| crystal | symmetry | case | theory | result |
|---|---|---|---|---|
| SrFeCr$_2$O$_8$ | P-3m1 | - | mTASK | net magnetization 0.33 μ_B/atom |
| Te$_3$As$_4$ | R-3m | ε$_{biax}$ = -2.4% in the (0001) plane | SCAN+rVV10 | average DOS within approximately ±0.2 eV of the Fermi level 0.143 states/eV per atom; E$_{strain}$ 9.987 meV atom⁻¹; mean in-plane normal stress in the tension-positive convention -2.495 GPa |